Simulation summary

Si: silicon with 2 C and 2 O added, structure 2c71a6 / PBEsol / energy from the start: 0.11 eV